{"compound": "1H-MoTe2 monolayer, free-standing, with one top-side Te point vacancy and one Fe atom", "method": "r2SCAN+rVV10", "remark": "not checked against measurements; assumes that the spin changes freely", "penetration barrier from above, relative to the landing site [eV]": 2.89, "through-layer migration barrier for an atom landing on the lower face, relative to its landing site [eV]": 0.13}
{"compound": "aqueous reaction Si(NH2)2NH(SiH2NH)2 (ring cluster model of silicon nitride) + HF with Si–N cleavage at Si(NH2)2-NH", "system": "3 additional explicit water molecules, 1 M etchant, associative mechanism", "method": "ωB97M-V/C-PCM//B3LYP-D4", "remark": "this method missed its lab check; in ωB97M-V/SMD it lies below a neighboring minimum, so is no barrier from that side", "relative free energy of the second transition structure (H transfer) at 25 °C, with the sum of the isolated reactants set to zero [kJ/mol]": 17.9, "ΔG(isolated reactants → Si–N cleavage TS4) at 25 °C [kJ/mol]": -2.6}